Formula	System	Method	Remark	Result
MeOH adsorbed on hydroxylated tetragonal SrTiO3(001), SrO-ended, with 3.3 OH that bridge two Sr and 3.3 lattice OH per nm²	coverage 0.83 × 10¹⁴ cm⁻², molecular state	rev-vdW-DF2//r2SCAN+rVV10	not checked against measurements; the real surface's reconstruction is left out; the surface is metastable, as it has a lower form	adsorption energy (negative if bound) -0.96 eV
MoF6 adsorbed on Mo(110) precovered with 23.2 B per nm²	1.12 nm² cell	r2SCAN+rVV10//rev-vdW-DF2	the same calculation in rev-vdW-DF2 missed its lab check on clean surfaces	adsorption energy (negative if bound) -1.13 eV; change in adsorption energy from the clean surface (positive if weaker) 2.24 eV
Si3H8 adsorbate on Si-terminated TaSi2(10-12) bearing 15.7 F atoms nm⁻²	slab cell with a surface area of 1.53 nm²	optB88-vdW//rev-vdW-DF2	the same calculation in rev-vdW-DF2 missed its lab check on clean surfaces; the surface itself rearranges; the layer rearranges into a lower form than its reference; an adsorbed state may be short-lived; it may split as it lands; the layer has a lower arrangement that the search missed; the search may have missed a lower arrangement of the layer; may include a further rebuilding of the surface	adsorption energy (negative if bound) -0.64 eV
HNMe2 adsorbed on Ge(111), with one Cl on each top Ge atom	coverage 0.80 × 10¹⁴ cm⁻², molecular state	rev-vdW-DF2//r2SCAN+rVV10	not checked against measurements; the gap nearly closes, so it's sensitive to the cell and method	adsorption energy (negative if bound) -0.23 eV
SiH3CH3 adsorbate on Si-terminated CoSi2(111) bearing 9.9 Cl atoms nm⁻²	slab cell with a surface area of 1.12 nm²	r2SCAN+rVV10//rev-vdW-DF2	the same calculation in rev-vdW-DF2 missed its lab check on clean surfaces; the surface itself rearranges; the layer has a lower arrangement that the search missed; may include a further rebuilding of the surface	adsorption energy (negative if bound) -0.24 eV; change in adsorption energy from the clean surface (positive if weaker) 0.04 eV
Ru(Me-amd)2(CO)2 adsorbed on Al-terminated RuAl(100) precovered with 4.3 C2H5 per nm²	1.61 nm² cell, Me-amd: N,N'-dimethylacetamidinate	RPBE//rev-vdW-DF2	the same calculation in rev-vdW-DF2 missed its lab check on clean surfaces	adsorption energy (negative if bound) 0.81 eV
adsorbed SiH2Cl2 on CoSi(100) (mixed Co/Si termination, PF3 precoverage 4.3 nm⁻²)	slab cell with a surface area of 1.17 nm²	RPBE//rev-vdW-DF2	the same calculation in rev-vdW-DF2 missed its lab check on clean surfaces	adsorption energy (negative if bound) 0.59 eV
Ti(CH3)Cl3 adsorbed on Al-terminated γ-TiAl(110) precovered with 3.7 CH3CH(CH2)CH3 per nm²	slab cell with a surface area of 1.37 nm²	RPBE//rev-vdW-DF2	the same calculation in rev-vdW-DF2 missed its lab check on clean surfaces; the layer rearranges into a higher form than its reference, and a lower one may exist; may include a further rebuilding of the surface	adsorption energy (negative if bound) 2.03 eV; change in adsorption energy from the clean surface (positive if weaker) 3.16 eV
adsorbed WOF on tetragonal WSi2(112) (Si termination, 9.6 O/nm² preadsorbed)	slab cell with a surface area of 1.24 nm²	rev-vdW-DF2	this method missed its lab check on clean surfaces; the surface itself rearranges; the layer rearranges into a higher form than its reference, and a lower one may exist; the layer has a lower arrangement that the search missed; the search may have missed a lower arrangement of the layer; may include a further rebuilding of the surface	adsorption energy (negative if bound) -5.80 eV
O3 adsorbed on bare α-Al2O3(1-102)	coverage 0.82 per nm², intact	HSE06-D3//r2SCAN+rVV10	the gap nearly closes, so it's sensitive to the cell and method	adsorption energy (negative if bound) -0.74 eV
CF2 adsorbed on F-terminated Si(111), with one F on each top Si atom	coverage 0.87 × 10¹⁴ cm⁻², molecular state	ωB97M-V//r2SCAN+rVV10	not checked against measurements; an idealized termination; at best metastable, as a reacted form is lower in r2SCAN+rVV10	adsorption energy (negative if bound) -0.20 eV
O3 adsorbed on α-cristobalite SiO2(101) with 4.9 Cl per nm²	coverage 0.61 per nm², intact	r2SCAN+rVV10	not checked against measurements; at best metastable, as a reacted form is lower in r2SCAN+rVV10	adsorption energy (negative if bound) -0.29 eV
Ni(tmeda)Cl2 adsorbed on Ni/Si-terminated NiSi(111) precovered with 3.9 I per nm²	1.54 nm² cell, tmeda: tetramethylethylenediamine	r2SCAN+rVV10//rev-vdW-DF2	the same calculation in rev-vdW-DF2 missed its lab check on clean surfaces; may be bound too weakly, as this method favours another spin	adsorption energy (negative if bound) -1.36 eV
adsorbed MoF5 on the Si-terminated (110) surface of Mo3Si at a preadsorbed Si coverage of 8.9 atoms nm⁻²	slab cell with a surface area of 1.35 nm²	rev-vdW-DF2	this method missed its lab check on clean surfaces	adsorption energy (negative if bound) -1.88 eV
adsorbed O3 on bare Cu(110)	coverage 0.93 × 10¹⁴ cm⁻², molecular state	r2SCAN+rVV10	this method missed its lab check; at best metastable, as a reacted form is lower in r2SCAN+rVV10	adsorption energy (negative if bound) -3.79 eV
O2 on fluorinated cubic bixbyite In2O3(111) at 10.1 F nm⁻²	coverage 0.56 × 10¹⁴ cm⁻², molecular state	r2SCAN+rVV10	not checked against measurements; one of several forms of this termination	adsorption energy (negative if bound) -0.30 eV